Computed values

r2SCAN+rVV10 predicts that the monoclinic Bi3AsS6(10-2) surface [P2_1/m] (S termination above S and BiAsS2, from the bulk band edges) has an EA of 5.08 eV.